{"formula": "BiLaO3", "sg": "R3c", "xc": "MS-B86bl", "remark": "doubtful: it includes the strain energy of another functional's geometry", "formation energy per atom [eV atom⁻¹]": -2.18}
{"formula": "BaCaZnTe₃", "sg": "Cmcm, No. 63", "case": "neutral Zn vacancy defect, simulation box of 36 atoms", "xc": "HISS", "remark": "doubtful", "net spin magnetic moment per cell [Bohr magnetons]": 2}
{"formula": "Sr₂TiRuO₆", "sg": "Fm3̄m, No. 225", "case": "neutral Ru vacancy defect, simulation box of 40 atoms", "xc": "HSE12", "net spin magnetic moment per cell [Bohr magnetons]": 8, "maximum site-projected spin moment [Bohr magnetons]": 1.837}
{"formula": "TiMo₂S₆", "sg": "Cm, No. 8", "xc": "PET-OMAD-S (machine-learned potential)", "remark": "doubtful: it includes the strain energy of another functional's geometry", "formation energy per atom [eV atom⁻¹]": -1.04}
{"formula": "Re₈CrFeSi₆", "sg": "I4̄2m, No. 121", "xc": "revTPSS", "remark": "doubtful: it includes the strain energy of another functional's geometry", "formation energy per atom [eV atom⁻¹]": -0.24}
{"formula": "Ca₂CuO₃", "sg": "Immm, No. 71", "case": "La atom occupying a Ca lattice site, on 1 of 10 sublattice sites", "xc": "vdW-DF-C09", "remark": "doubtful: it includes the strain energy of another functional's geometry", "substitutional energy [eV]": -1.10}
{"formula": "Mg₂Pd₄AuBi(112̄0)", "sg": "R3̄m, No. 166", "case": "t_film = 9.1 Å", "xc": "PET-OMat-S (machine-learned potential)", "surface energy γ [J m-2]": 0.80}
{"formula": "Nb2Ir2GaBi", "sg": "Fdd2", "case": "Fe substituting for Ir, 1 in 8", "xc": "PBEsol", "remark": "doubtful", "net spin magnetic moment per cell [Bohr magnetons]": 0.497, "maximum site-projected spin moment [Bohr magnetons]": 0.343}
{"formula": "In₄TeS₃", "sg": "Fmm2, No. 42", "xc": "r2SCAN-L", "remark": "doubtful: the gap is so narrow that the bands may be inverted", "hole conductivity effective mass (directional harmonic mean) [mₑ]": 0.484}
{"formula": "Hf₃S₃Se₂Te", "case": "neutral S on the Se site in a sheet, simulation box of 36 atoms", "xc": "PBEsol", "electron affinity χ [eV]": 4.96}
{"formula": "Ir₄Cu₃O₁₂", "sg": "Im3̄, No. 204", "case": "Sn atom occupying a Cu lattice site, on 1 of 6 sublattice sites", "xc": "r²SCAN", "density of electronic states g(E) within roughly 0.4 eV on either side of the Fermi level [states/eV per atom]": 0.612}
{"formula": "IrCo", "sg": "I41/amd", "case": "(001) surface, 3.7 Å film", "xc": "HSE06", "remark": "doubtful", "workfunction [eV]": 4.86}
{"formula": "NbIrCu₄", "sg": "F4̄3m, No. 216", "case": "neutral Cu on the Ir site, relative to the pure elements, supercell of 24 atoms", "xc": "PBEsol", "energy of formation [eV]": 1.41}
{"formula": "ScTiIrCo", "sg": "F4̄3m, No. 216", "case": "neutral Ir vacancy defect, simulation box of 32 atoms", "xc": "r²SCAN", "density of electronic states g(E) within roughly 0.4 eV on either side of the Fermi level [states/eV per atom]": 0.442, "spin polarisation of the electronic states near the Fermi level [%]": 46.96, "net spin magnetic moment per cell [Bohr magnetons]": 5.406, "maximum site-projected spin moment [Bohr magnetons]": 1.549}
{"formula": "Hf₃FePt₁₂", "sg": "P4/mmm, No. 123", "case": "neutral Pt on the Hf site (site 1 of 2), simulation box of 32 atoms", "xc": "PBEsol+DMFT", "maximum PM-phase persistent d-shell moment [Bohr magnetons]": 2.959, "maximum equal-time d-shell moment [Bohr magnetons]": 3.063}
{"formula": "NbAu₄Ag", "sg": "P4/mmm, No. 123", "xc": "optB88-vdW", "density of electronic states g(E) within roughly 0.4 eV on either side of the Fermi level [states/eV per atom]": 0.498}
{"formula": "Ca₃Ag₂Zn₂P₄", "sg": "P3̄m1, No. 164", "xc": "r²SCAN", "density of electronic states g(E) within roughly 0.4 eV on either side of the Fermi level [states/eV per atom]": 0.072}
{"formula": "FrSrF3", "sg": "Pm-3m", "case": "neutral Sr vacancy, 35-atom cell", "xc": "r²SCAN", "net spin magnetic moment per cell [Bohr magnetons]": 2, "maximum site-projected spin moment [Bohr magnetons]": 0.249}
{"formula": "CoCu2", "sg": "P-6m2", "case": "(11-20) surface, 3.7 Å film", "xc": "PET-OMat-S (machine-learned potential)", "surface energy γ [J m-2]": 1.90}
{"formula": "MgCdS₂(100)", "sg": "P4̄m2, No. 115", "case": "t_film = 14.2 Å", "xc": "PBEsol", "ionization energy [eV]": 6.12}
{"formula": "VZn₇", "sg": "Fm3̄m, No. 225", "case": "Ga atom occupying a Zn lattice site (next to 12 Zn), on 1 of 28 sublattice sites", "xc": "PBEsol+DMFT", "maximum PM-phase persistent d-shell moment [Bohr magnetons]": 1.621, "maximum equal-time d-shell moment [Bohr magnetons]": 2.553}
{"formula": "NiSi(110)", "sg": "P4/mmm, No. 123", "case": "t_film = 9.2 Å", "xc": "LDA", "density of electronic states g(E) within roughly 0.2 eV on either side of the Fermi level [states/eV per atom]": 0.518}
{"formula": "TiRh₄Al₅", "sg": "P4/mmm, No. 123", "xc": "PBEsol", "bulk elastic modulus [GPa]": 181}
{"formula": "Sc₃Te₄(001)", "sg": "C2/m, No. 12", "case": "t_film = 18.8 Å", "xc": "PBEsol", "workfunction [eV]": 4.65}